DFT results

Compound; Space group; Case; Functional; Remark; Strain normal to the (0001) plane [%]
SnPt2S6; P-3m1; biaxially strained by +1% in the (0001) plane; PBE+D3(BJ); -; -1.502
TaMoS3Se; P3m1; biaxially strained by +2% in the (0001) plane; PBE+D3(BJ); -; -0.565
Ge5Si; P-3m1; -3% biaxial strain in the (0001) plane; r2SCAN; -; 0.836
BiMn2ScO6; R3; biaxially strained by -0.8% in the (0001) plane; PBE; -; 0.944
WMo3SeTe7; P3m1; -1.5% biaxial strain in the (0001) plane; r2SCAN+rVV10; -; 0.773
Li4MnCo3O8; R-3m; -3% biaxial strain in the (0001) plane; PBE; -; 1.861
RhCo3Si4; R3; biaxially strained by +0.8% in the (0001) plane; PBE; -; -0.614
CrVS4; P-6m2; biaxially strained by +1.5% in the (0001) plane; PBE+D3(BJ); -; -0.625
HfTi6C7; R-3m; -1.5% biaxial strain in the (0001) plane; PBE; -; 0.846
TaNbC2; R-3m; biaxially strained by -3% in the (0001) plane; PBE; -; 2.160
GaAlN2; P3m1; biaxially strained by +0.8% in the (0001) plane; r2SCAN; -; -0.400
WMoSe4; P-6m2; +1.6% biaxial strain in the (0001) plane; rev-vdW-DF2; -; -0.742
SiC3; R3m; biaxially strained by +1.5% in the (0001) plane; PBEsol; -; -0.307
Si2CGe; P3m1; -1% biaxial strain in the (0001) plane; PBEsol; -; 0.843
Ge2InGaTe5; P3m1; -1% biaxial strain in the (0001) plane; rev-vdW-DF2; -; 1.051
Sn5Ge6Si3; R3m; biaxially strained by -1% in the (0001) plane; PBEsol; -; 0.449
Cd2HgF6; P-3m1; biaxially strained by +1.5% in the (0001) plane; r2SCAN; -; -1.976
MnGeN2; P3m1; biaxially strained by -2% in the (0001) plane; PBE; not the ground state; 0.886
Al2PAs; P3m1; biaxially strained by +1.2% in the (0001) plane; PBE; -; -0.540
hcp Ti; -; biaxially strained by -1.6% in the (0001) plane; PBE; -; 1.260
SnSi5C6; R3; +1.6% biaxial strain in the (0001) plane; PBEsol; -; -0.383
ZnSiN2; P3m1; biaxially strained by -0.75% in the (0001) plane; PBEsol; -; 0.345
Cd2Zn2S3Se; P3m1; +1.5% biaxial strain in the (0001) plane; PBEsol; -; -1.114
Zn2SnGeO6; R3; biaxially strained by +2.25% in the (0001) plane; r2SCAN; -; -1.685